Calculated properties

formula; system; functional; remark; isotropic ¹³⁹La hyperfine coupling a [MHz]; axial ¹³⁹La hyperfine coupling b (A∥ = a + 2b) [MHz]
A-type La2O3; complex of substitutional F on the O site and substitutional Hf on the La site, charge -1, spin 1/2, on the O site with 6 La at a mean 2.73 Å, about C1 symmetry, nucleus: La with 7 O at 2.39 to 2.99 Å, 3.75 Å from the atom with the most spin; HSE06; "the cell is far too small for this state; the isotropic part lacks core polarization"; 22.2; 9.15